DFT results

Formula	Space group	Functional	Mean atomic volume [Å^3/atom]
ZrTi3NbN5	No. 107	DFT-PBE	10.4